SOGGA gives BaCo2Si2 (space group I4/mmm) a density of states within about 0.4 eV of the Fermi level of 0.476 states/eV per atom. r2SCAN meta-GGA predicts that a (010)-oriented YPtAl surface (space group Pnma) (8.7 Å film) has a density of states within about 0.2 eV of the Fermi level of 0.542 states/eV per atom. SevenNet-0+D3(BJ) (machine-learned potential) predicts that a 2D sheet of bismuth diselenide (space group C2/m) (1 layer) has a cleavage energy of 0.59 J/m2. PET-MAD-S 1.6 (machine-learned potential) gives Mg₂Y₆C (space group C2/m) (remark: doubtful) a lowest optical phonon at the zone centre (negative if imaginary) of 47.99 cm⁻¹. MACE-MPA-0 (machine-learned potential) gives ordered RbAl₀.₂₅In₀.₇₅BiH (space group P3m1) a shear modulus (Hill average) of 9.35 GPa, a Young's modulus (Hill average) of 24.21 GPa, an elastic constant C11 of 39.43 GPa, an elastic constant C12 of 17.37 GPa, an elastic constant C13 of 13.18 GPa and an elastic constant C33 of 21.22 GPa. rVV10 gives Sb₂CrS₆ (space group C2/m) a volume of 22.5 Å³/atom. HSE06 hybrid DFT predicts that Sb substituting for Se in TiSn3S6Se2 (space group R-3m) (1 in 4) (remark: doubtful: it includes the strain energy of another functional's geometry) has a substitution energy of 1.76 eV. r2SCAN meta-GGA predicts that a (100)-oriented BaMgCu surface (space group P4/nmm) (10.8 Å film) has a work function of 2.85 eV. HSE06 hybrid DFT predicts that Ti₅ZnSb₂ (space group I4/mcm) (remark: doubtful: it includes the strain energy of another functional's geometry) has a formation energy of -0.50 eV/atom. M06-2X predicts that behoite (BeH₂O₂) has a calculated widest gap near the Fermi level of 9.887 eV and a calculated gap between filled and empty levels of 9.887 eV. DFT (PBEsol) gives a (112̄0)-oriented ZrNbAlC surface (space group P6̄m2) (4.8 Å film) a surface energy of 2.44 J/m2. PET-OMat-S (machine-learned potential) gives a (101̄1)-oriented Li₃In₂ surface (space group R3̄m) (3.9 Å film) a surface energy of 0.67 J/m2.